Simulation summary

According to TASK, V_O–2H complex near the interface of a-HfO2 on a-SiO2 (a-HfO2 side of interface 1, d = 2.0 Å) (remark: one site in one model; one charge is only metastable; the passivant doesn't stay bonded at the defect; the defect moves or rebonds away from this site; an unsure charge correction; the same calculation in HSE06 missed its lab check) has a thermodynamic transition level ε(+3/+2) relative to the valence band maximum of amorphous HfO2 of -0.53 eV. According to HSE, substitutional nitrogen (N_O) near the interface in an amorphous HfO2-on-InGa3Zn2O8 stack, both layers amorphous (layer: amorphous HfO2, distance from interface 1: 1.9 Å, bonded atoms: 3 Hf + 1 Zn) (remark: one site in one model; one charge is only metastable; includes a wider rearrangement of the stack; not converged with the cell's size; this method missed its lab check) has a thermodynamic transition level ε(+3/+2) relative to the valence band maximum of amorphous HfO2 of 2.81 eV and a conduction band minimum of amorphous HfO2 minus the (+3/+2) charge transition level of 2.74 eV. At the HSE level, interstitial-type Ag defect near the boundary of non-crystalline HfO2 on non-crystalline InGaZn4O7 (a-InGaZn4O7, 3.7 Å from interface 2, bonding 4 O (charge +5) / 3 O + 3 Zn (charge +1)) (remark: one site in one model; a metastable level; the glass itself may hold the carrier; includes a wider rearrangement of the stack; involves a charge at which the stack's own anions bond to each other; the defect moves or rebonds away from this site; its depth differs with its charge) shows a thermodynamic transition level ε(+3/+2) relative to the valence band maximum of amorphous HfO2 of 1.55 eV and a conduction band minimum of amorphous HfO2 minus the (+3/+2) charge transition level of 4.01 eV.